{"formula": "zinc-blende CdS", "sg": "F-43m", "case": "Pt on Cd's site", "xc": "r²SCAN", "d_min(Pt–S), q = 0 [Å]": 2.38, "distance of the Pt atom from the lattice site, charge 0 [Å]": 0.27, "d_min(Pt–S), q = -1 [Å]": 2.31, "distance of the Pt atom from the lattice site, charge -1 [Å]": 0.85}